We ran DFT (r2SCAN) on a Zn atom (bonded to 4 O; 3.41 Å from the defect) at interstitial H (charge -1; as H on metal; nearest metals Zn at 1.6 Å, Zn at 1.7 Å, In at 3.2 Å, In at 3.4 Å and Zn at 3.4 Å) in underdense amorphous InGaZnO4 of density 5.53 g/cm³ (remark: such values missed their lab check; a learned potential made the glass; usually not the lowest form at this charge) and found that its ⁶⁷Zn NMR quadrupolar coupling parameter C_Q is -16.9 MHz and its electric field gradient asymmetry parameter is 0.09.